DFT results

| Compound | Case | Theory | Remark | Result |
|---|---|---|---|---|
| α-cristobalite SiO2(101) with 4.9 single silanols per nm² | band of the skeletal bend at CH bonded to two C and O (mixed with the skeletal bend at Hf bonded to five O; rock of CH3 bonded to C; the higher in wavenumber of 2 such; 4 modes per cell) at the reacting site after the step O-H* + Hf(OiPr)4 → O-Hf(OiPr)3* + iPrOH, 1.6 nm² cell | DFT (PBEsol) | not checked against measurements; another conformer than in r2SCAN+rVV10; the product may have lower forms; rough, from few k-points | infrared intensity (per cell, summed over both in-plane directions) 55 km/mol |
| TiN(111) with a full layer of O on the sites of the next N layer and H on one O in three | band of the antisymmetric Mo-O stretch of O bonded to Mo (one mode per cell) at the reacting site after the step O-H* + MoO2Cl2 → O-MoO2Cl* + HCl, 0.9 nm² cell | DFT (PBEsol) | not checked against measurements; an idealized termination; the product may have lower forms | infrared intensity (per cell, field normal to the surface) 0.3 km/mol |
| Si₀.₅Ge₀.₅(100) with each dimer bearing OH at its Si end and H at its Ge end, on alternating sides from dimer to dimer along the row | band of the Ge-H stretch of GeH bonded to three Si (one mode per cell) at the reacting site before the step O-H* + MoO2Cl2 → O-MoO2Cl* + HCl, 1.2 nm² cell | DFT (PBEsol) | not checked against measurements; one random arrangement of the alloy | infrared intensity (per cell, field normal to the surface) 33 km/mol |
| clean Mo(110) surface | band of the umbrella of CH3 bonded to three Mo (one mode per cell) at the reacting site after the step Pt(MeCp)Me3 → Pt(MeCp)Me2* + Me*, 1.1 nm² cell | DFT (PBEsol) | not checked against measurements; other bonds also changed, which the equation doesn't show; the product may have lower forms | infrared intensity (per cell, field normal to the surface) 7.3 km/mol |
| adsorbate-free InP(110) | band of the C-H stretch of CH3 bonded to N (the lower in wavenumber of 2 such; one mode per cell) at the reacting site after the step SiMe3(NMe2) → SiMe3* + NMe2*, 1.5 nm² cell | DFT (PBEsol) | not checked against measurements; the product may have lower forms; rough, from few k-points | infrared intensity (per cell, summed over both in-plane directions) 210 km/mol |
| clean W(110) surface | band of the bend of CH bonded to two C and W (mixed with the C-C stretch of CH bonded to two C and W; the 7th highest in wavenumber of 7 such; 3 modes per cell) at the reacting site after the step aniline → NHPh* + H* (aniline dissociates at a bond to H), 1.1 nm² cell | DFT (PBEsol) | not checked against measurements; the product may have lower forms | infrared intensity (per cell, field normal to the surface) 4.9 km/mol |
| hydroxylated α-Al₂O₃(0001) (15.3 bridging OH/nm²) | band of the antisymmetric Ru-C stretch of C bonded to O and Ru (mixed with the skeletal bend at C bonded to three C and Ru; the higher in wavenumber of 2 such; one mode per cell) at the reacting site after the step Ru(dmbd)(CO)3 → Ru(dmbd)(CO)2* + CO (dmbd = 2,3-dimethylbutadiene), 1.4 nm² cell | r2SCAN+rVV10 | not checked against measurements; the product may have lower forms | infrared intensity (per cell, field normal to the surface) 0.1 km/mol |
| β-Si3N4(0001) with 6.0 NH2 and 6.0 NH per nm² | band of the symmetric N-H stretch of hydrogen-bonded NH2 bonded to Hf and Si (one mode per cell) at the reacting site after the step N-HfCl3* + N2H4 → N-HfCl2(NHNH2)* + HCl (earlier: HfCl4 binds at N-H and loses Cl as HCl), 1.5 nm² cell | r2SCAN+rVV10 | not checked against measurements; the product may have lower forms | infrared intensity (per cell, field normal to the surface) 11 km/mol |
| hydroxylated (1̄11) surface of monoclinic HfO₂ with 2.3 terminal OH/nm² and 2.3 bridging OH/nm² | band of the bend of OH bonded to two Hf (the highest in wavenumber of 3 such; one mode per cell) at the reacting site after the step O-H* + HfBr4 → O-HfBr3* + HBr, 1.3 nm² cell | DFT (PBEsol) | not checked against measurements; the product may have lower forms | infrared intensity (per cell, field normal to the surface) 0.2 km/mol |
| bare bixbyite In2O3(111) | band of the antisymmetric Mo-O stretch of O bonded to In and Mo (2 modes per cell) at the reacting site after the step MoO2Cl2 → MoO2Cl* + Cl*, 1.8 nm² cell | DFT (PBEsol) | not checked against measurements; other bonds also changed, which the equation doesn't show; the product may have lower forms | infrared intensity (per cell, field normal to the surface) 0.6 km/mol |
| H/Si(110) (H-capped everywhere but the reacting site) | band of the symmetric Ge-H stretch of GeH3 bonded to Ge (one mode per cell) at the reacting site after the step Ge2H6(g) → Ge2H5* + H* (at two bonded surface atoms (bare Si and bare Si)), 1.3 nm² cell | DFT (PBEsol) | not checked against measurements; the product may have lower forms; rough, from few k-points | infrared intensity (per cell, summed over both in-plane directions) 22 km/mol |
| a-InGaZnO₄ with 6.9 surface OH sites per nm² | band of the bend of OH bonded to Ga (the higher in wavenumber of 2 such; one mode per cell) at the reacting site before the step O-H* + O-ZnEt* → (O)2Zn* + C2H6 (earlier: ZnEt2 binds at O-H and loses Et as C2H6), 1.2 nm² cell | DFT (PBEsol) | not checked against measurements; one small patch, and a learned potential made the glass | infrared intensity (per cell, field normal to the surface) 17 km/mol |
| H₂S/zb-ZnS(110) (one molecule per top-layer Zn, 1/3 dissociated into SH and H) | band of the free S-H stretch of hydrogen-bonded SH2 bonded to Zn (one mode per cell) at the reacting site before the step S-H* + HfCl4 → S-HfCl3* + HCl, 1.2 nm² cell | r2SCAN+rVV10 | not checked against measurements | infrared intensity (per cell, field normal to the surface) 0.0 km/mol |
| bare Ru(0001) | band of the antisymmetric C-H stretch of CH3 bonded to three Ru (2 modes per cell) at the reacting site after the step GaMe3 → GaMe2* + Me*, 1.0 nm² cell | rev-vdW-DF2 | not checked against measurements; the product may have lower forms | infrared intensity (per cell, field normal to the surface) 0.1 km/mol |
| clean Ta(110) surface | band of the skeletal bend at CH bonded to two C and Ru (mixed with the skeletal bend at Ru bonded to five C and four Ta; bend of CH bonded to two C and Ru; the higher in wavenumber of 2 such; 2 modes per cell) at the reacting site after the step RuCp2 → Ru(C5H5)* + C5H5*, 1.2 nm² cell | r2SCAN+rVV10 | not checked against measurements; the product may have lower forms | infrared intensity (per cell, field normal to the surface) 0.0 km/mol |
| AlN(101̄0) passivated with one NH₂ group on every outermost Al and one H atom on every outermost N | band of the symmetric N-H stretch of weakly hydrogen-bonded NH2 bonded to Al (2 modes per cell) at the reacting site after the step N-H* + N-Hf(NH2)3* → (N)2Hf(NH2)2* + NH3 (earlier: HfCl4 binds at N-H and loses Cl as HCl, then NH3 replaces the grafted group's Cl with NH2, releasing HCl (three times)), 0.9 nm² cell | rev-vdW-DF2 | not checked against measurements; the product may have lower forms | infrared intensity (per cell, field normal to the surface) 0.1 km/mol |